Simulation summary

ZrTiSn2S2Se6 (Cm) | rVV10 (remark: doubtful: the cell and its end members may not have kept one structure) | ΔH_mix relative to TiSnSSe₃ (P3m1) and ZrSnSSe₃ (P3m1): 2.210 meV atom⁻¹